| formula | space group | theory | result |
|---|---|---|---|
| Pd4Au | C2/m | EAM (force field) | lowest optical-branch frequency at the BZ center (negative for an imaginary mode) 42.00 cm⁻¹ |
| ZrRaO3 | No. 221 | r2SCAN+D3(BJ)-ATM | heat of formation -3.57 eV/atom |